Calculations on a (110) slab of TiRu2Si (Fm-3m) (18.9 Å thin film) with HISS (remark: doubtful: it includes the strain energy of another functional's geometry) yield a surface energy of 3.20 J/m2.
With TM, we obtain for a (010) slab of CaO2 (C2/c) (7.1 Å thin film) (remark: doubtful: it includes the strain energy of another functional's geometry) a surface energy of 1.45 J/m2.